First-principles data

crystal; system; method; remark; Schottky barrier for electrons ΦBn (P away from the contact) [eV]; electron SBH at the interface on the head side of the polarization vector [eV]; φBp at the interface where P points from the electrode into the film [eV]; p-type Schottky barrier with polarisation pointing towards the interface [eV]
polar tetragonal (P4mm) BaTiO3(001) slab between the (001) faces of two short-circuited iridium electrodes; 17 cation planes thick, ending in BaO, fcc Ir strained to fit the film, abrupt single-domain model; RPBE on r²SCAN+rVV10 geometries; "the same calculation in HSE06 missed its lab check; carriers spilled into the film in r2SCAN+rVV10, so barriers and fields reflect a pinned band edge, not the interface"; -0.28; 0.64; 2.21; 1.28
short-circuited W(111)/ZrO2(111)/W(111) capacitor with the film in the ferroelectric Pca2_1 phase; 6 cation planes thick, bcc W strained to fit the film, abrupt single-domain model, polarization counted from cubic fluorite; LDA on r²SCAN+rVV10 geometries; "the same calculation in HSE06 missed its lab check; the electrode is strained by up to 7.2%"; 0.65; 0.80; 3.18; 3.02
short-circuited Ta(111)/wurtzite AlN(0001)/Ta(111) capacitor; 8 cation planes thick, bcc Ta strained to fit the film, abrupt single-domain model; TASK on r²SCAN+rVV10 geometries; "the same calculation in HSE06 missed its lab check; an electrode reconstructed"; 3.26; 3.43; 2.75; 2.59
a shorted capacitor of polar (Pca21) Hf0.5Zr0.5O2 (111) between Ru(0001) electrodes; 6 cation planes thick, ordered alloy, hcp Ru strained to fit the film, abrupt single-domain model, polarization counted from cubic fluorite, with 1/2 O added for each outermost cation at its top interface, polarized away from the top interface; r²SCAN+rVV10; the same calculation in HSE06 missed its lab check; 2.33; 2.06; 2.25; 2.51
a shorted capacitor of polar (Pca21) Hf0.5Zr0.5O2 (001) between Mo(110) electrodes; 8 cation planes thick, ordered alloy, at -2% biaxial strain, bcc Mo strained to fit the film, abrupt single-domain model, polarization counted from cubic fluorite; HSE06 band edges on the r²SCAN+rVV10 line-up; this method missed its lab check; 2.30; 2.38; 3.48; 3.39
short-circuited Al(111)/wurtzite Al0.67Sc0.33N(0001)/Al(111) capacitor; 8 cation planes thick, ordered alloy with zigzag chains of the rarer cation, fcc Al strained to fit the film, abrupt single-domain model; LDA on r²SCAN+rVV10 geometries; "the same calculation in HSE06 missed its lab check; an electrode reconstructed"; 0.69; 0.81; 2.13; 2.01
short-circuited metal-ferroelectric-metal stack of orthorhombic Pca2_1 ZrO2(001) with VO2-terminated SrVO3(001) on both sides; 8 cation planes thick, cubic perovskite SrVO3 strained to fit the film, abrupt single-domain model, polarization counted from cubic fluorite; LDA on r²SCAN+rVV10 geometries; "the same calculation in HSE06 missed its lab check; the electrode is strained by up to 6.3%; an electrode reconstructed; sensitive to spin"; 1.04; 2.11; 2.78; 1.71
a shorted capacitor of polar (Pca21) HfO2 (001) between Ti-ended TiN(111) electrodes; 8 cation planes thick, rock-salt TiN strained to fit the film, abrupt single-domain model, polarization counted from cubic fluorite; RPBE on r²SCAN+rVV10 geometries; the same calculation in HSE06 missed its lab check; 1.11; 1.12; 3.46; 3.46
wurtzite Ga0.67Sc0.33N(0001) film sandwiched between N-terminated TaN(111) electrodes under short-circuit conditions; 8 cation planes thick, ordered alloy with zigzag chains of the rarer cation, rock-salt TaN strained to fit the film, abrupt single-domain model; HSE06 band edges on the r²SCAN+rVV10 line-up; "this method missed its lab check; the electrode is strained by up to 6.5%; an electrode reconstructed"; 1.84; 1.52; 2.46; 2.77
short-circuited TiN(111)/Pca2_1-Hf0.5Zr0.5O2(001)/TiN(111) heterostructure with each electrode terminated by its Ti plane; 8 cation planes thick, ordered alloy, rock-salt TiN strained to fit the film, abrupt single-domain model, polarization counted from cubic fluorite, with Ti in place of all the outermost cations at its top interface, polarized away from the top interface; TASK on r²SCAN+rVV10 geometries; "the same calculation in HSE06 missed its lab check; the film became distorted at an interface"; 1.54; 0.62; 3.76; 4.68
short-circuited Pt(110)/wurtzite Al0.67Sc0.33N(0001)/Pt(110) capacitor; 8 cation planes thick, ordered alloy with zigzag chains of the rarer cation, fcc Pt strained to fit the film, abrupt single-domain model; r²SCAN+rVV10; "the same calculation in HSE06 missed its lab check; the electrode is strained by up to 6.5%"; 1.97; 1.81; 1.24; 1.40
short-circuited VN(111)/Pca2_1-HfO2(001)/VN(111) heterostructure with each electrode terminated by its V plane; 8 cation planes thick, rock-salt VN strained to fit the film, abrupt single-domain model, polarization counted from cubic fluorite; spin-polarized r²SCAN+rVV10 on geometries relaxed without spin; the same calculation in HSE06 missed its lab check; 1.48; 1.82; 3.51; 3.18
short-circuited Ni(110)/Pca2_1-Hf0.5Zr0.5O2(001)/Ni(110) heterostructure; 8 cation planes thick, ordered alloy, fcc Ni strained to fit the film, abrupt single-domain model, polarization counted from cubic fluorite; LDA on r²SCAN+rVV10 geometries; the same calculation in HSE06 missed its lab check; 1.63; 2.14; 2.37; 1.86
wurtzite GaN(0001) film sandwiched between Ta-terminated TaC(111) electrodes under short-circuit conditions; 8 cation planes thick, rock-salt TaC strained to fit the film, single domain; PBEsol on r²SCAN+rVV10 geometries; "the same calculation in HSE06 missed its lab check; an interface reacted; a band edge is near the Fermi level in r2SCAN+rVV10, so carriers may spill into the film; in GaN, electron barriers came out too high and hole barriers too low"; 0.33; -0.05; 1.59; 1.97
polar tetragonal (P4mm) BaTiO3(001) slab between the (001) faces of two short-circuited platinum electrodes; 17 cation planes thick, ending in TiO2, fcc Pt strained to fit the film, abrupt single-domain model; r²SCAN+rVV10; "the same calculation in HSE06 missed its lab check; carriers spilled into the film in r2SCAN+rVV10, so barriers and fields reflect a pinned band edge, not the interface"; 0.31; -0.29; 1.90; 2.50
a shorted capacitor of polar (Pca21) Hf0.5Zr0.5O2 (001) between W(110) electrodes; 6 cation planes thick, ordered alloy, bcc W strained to fit the film, abrupt single-domain model, polarization counted from cubic fluorite; HSE06 band edges on the r²SCAN+rVV10 line-up; "this method missed its lab check; the film is so thin that its interfaces distort its middle"; 2.02; 2.27; 3.79; 3.54
shorted metal-insulator-metal capacitor with NiAl(110) electrodes and a wurtzite GaN(0001) dielectric; 8 cation planes thick, CsCl-type NiAl strained to fit the film, abrupt single-domain model; RPBE on r²SCAN+rVV10 geometries; "the same calculation in HSE06 missed its lab check; a band edge is near the Fermi level in r2SCAN+rVV10, so carriers may spill into the film; in GaN, electron barriers came out too high and hole barriers too low"; 0.16; 0.94; 1.85; 1.07
a shorted capacitor of wurtzite AlN (0001) between Ru(0001) electrodes; 12 cation planes thick, hcp Ru strained to fit the film, abrupt single-domain model; TASK on r²SCAN+rVV10 geometries; "the same calculation in HSE06 missed its lab check; sensitive to the k-mesh"; 3.88; 4.03; 2.13; 1.99
a shorted capacitor of polar (Pca21) Hf0.5Zr0.5O2 (001) between Ta(110) electrodes; 8 cation planes thick, ordered alloy, bcc Ta strained to fit the film, abrupt single-domain model, polarization counted from cubic fluorite; PBEsol with a finer k-mesh on r²SCAN+rVV10 geometries; the same calculation in HSE06 missed its lab check; 1.04; 1.35; 3.01; 2.71
polar tetragonal (P4mm) BaTiO3(001) slab between the (001) faces of two short-circuited silver electrodes; 17 cation planes thick, ending in TiO2, fcc Ag strained to fit the film, abrupt single-domain model; PBEsol on r²SCAN+rVV10 geometries; "the same calculation in HSE06 missed its lab check; sensitive to the k-mesh; sensitive to spin; carriers spilled into the film in r2SCAN+rVV10, so barriers and fields reflect a pinned band edge, not the interface"; -0.21; -0.28; 2.00; 2.07
short-circuited Ir(110)/wurtzite AlN(0001)/Ir(110) capacitor; 8 cation planes thick, fcc Ir strained to fit the film, abrupt single-domain model; TASK on r²SCAN+rVV10 geometries; the same calculation in HSE06 missed its lab check; 4.22; 3.65; 1.77; 2.35
short-circuited Ir(111)/wurtzite Al0.67Sc0.33N(0001)/Ir(111) capacitor; 8 cation planes thick, ordered alloy with zigzag chains of the rarer cation, fcc Ir strained to fit the film, abrupt single-domain model; PBEsol with a finer k-mesh on r²SCAN+rVV10 geometries; the same calculation in HSE06 missed its lab check; 1.26; 1.69; 1.58; 1.15
LaNiO3/t-PbZr0.5Ti0.5O3 (P4mm)/LaNiO3 (001) junction with NiO2-terminated electrodes at zero bias (short circuit); 17 cation planes thick, ending in PbO, ordered alloy, cubic perovskite LaNiO3 strained to fit the film, abrupt single-domain model; HSE06 band edges on the r²SCAN+rVV10 line-up; "this method missed its lab check; the electrode is strained by up to 5.1%; sensitive to spin; carriers spilled into the film in r2SCAN+rVV10, so barriers and fields reflect a pinned band edge, not the interface"; 3.37; 1.93; 0.18; 1.62
SrRuO3/t-PbTiO3 (P4mm)/SrRuO3 (001) junction with RuO2-terminated electrodes at zero bias (short circuit); 17 cation planes thick, ending in PbO, cubic perovskite SrRuO3 strained to fit the film, abrupt single-domain model; r²SCAN+rVV10; "the same calculation in HSE06 missed its lab check; a band edge is near the Fermi level in r2SCAN+rVV10, so carriers may spill into the film"; 1.37; 0.04; 0.62; 1.94
wurtzite Al0.67Sc0.33N(0001) film sandwiched between N-terminated NbN(111) electrodes under short-circuit conditions; 8 cation planes thick, ordered alloy with zigzag chains of the rarer cation, rock-salt NbN strained to fit the film, abrupt single-domain model; r²SCAN+rVV10; "the same calculation in HSE06 missed its lab check; the electrode is strained by up to 5.0%; an electrode reconstructed"; 1.63; 1.53; 1.70; 1.81
short-circuited Cu(111)/Pca2_1-Hf0.5Zr0.5O2(001)/Cu(111) heterostructure; 8 cation planes thick, ordered alloy, fcc Cu strained to fit the film, abrupt single-domain model, polarization counted from cubic fluorite; RPBE on r²SCAN+rVV10 geometries; the same calculation in HSE06 missed its lab check; 1.81; 2.25; 2.36; 1.92
a shorted capacitor of polar (Pca21) Hf0.5Zr0.5O2 (001) on W(110) and under Mo(110); 8 cation planes thick, ordered alloy, bcc W and bcc Mo strained to fit the film, abrupt single-domain model, polarization counted from cubic fluorite, polarized away from the top interface; RPBE on r²SCAN+rVV10 geometries; "the same calculation in HSE06 missed its lab check; sensitive to the k-mesh"; 1.48; 1.67; 2.68; 2.49
SrRuO3/t-BaTiO3 (P4mm)/SrRuO3 (001) junction with SrO-terminated electrodes at zero bias (short circuit); 17 cation planes thick, ending in TiO2, cubic perovskite SrRuO3 strained to fit the film, abrupt single-domain model, with Zr in place of all the outermost cations at its top interface, polarized away from the top interface; TASK on r²SCAN+rVV10 geometries; "the same calculation in HSE06 missed its lab check; a band edge is near the Fermi level in r2SCAN+rVV10, so carriers may spill into the film"; 1.10; 0.40; 1.51; 2.21
a shorted capacitor of tetragonal (P4mm) PbTiO3 (001) between Cu(001) electrodes; 17 cation planes thick, ending in PbO, fcc Cu strained to fit the film, abrupt single-domain model; r²SCAN+rVV10; "the same calculation in HSE06 missed its lab check; the electrode is strained by up to 8.7%; a band edge is near the Fermi level in r2SCAN+rVV10, so carriers may spill into the film"; 1.33; 0.24; 0.68; 1.76
wurtzite ZnO(0001) film sandwiched between O-terminated RuO2(101) electrodes under short-circuit conditions; 8 cation planes thick, rutile RuO2 strained to fit the film, abrupt single-domain model; r²SCAN+rVV10; "the same calculation in HSE06 missed its lab check; carriers spilled into the film in r2SCAN+rVV10, so barriers and fields reflect a pinned band edge, not the interface"; 0.98; -0.33; 0.22; 1.53
shorted HfO2 FeCAP (Pca21 phase, (001) orientation) with IrAl(110) on both sides; 8 cation planes thick, CsCl-type IrAl strained to fit the film, abrupt single-domain model, polarization counted from cubic fluorite; HSE06 band edges on the r²SCAN+rVV10 line-up; "this method missed its lab check; sensitive to the k-mesh"; 2.98; 2.97; 3.17; 3.18
a shorted capacitor of tetragonal (P4mm) BaTiO3 (001) between TiN(001) electrodes; 16 cation planes thick, ending in TiO2 below and BaO above, rock-salt TiN strained to fit the film, abrupt single-domain model, polarized toward the top interface; TASK on r²SCAN+rVV10 geometries; "the same calculation in HSE06 missed its lab check; the electrode is strained by up to 6.1%; carriers spilled into the film in r2SCAN+rVV10, so barriers and fields reflect a pinned band edge, not the interface"; 0.01; -0.19; 2.61; 2.81